Calculated properties

| Formula | Symmetry | Case | Functional | Result |
|---|---|---|---|---|
| SrV4O9 | P4/n | - | r2SCAN+U | E_f -2.65 eV/atom |
| Hf3Ru3GeAs2 | P-62m | (11-21) surface | r²SCAN | specific surface energy 1.50 J m⁻² |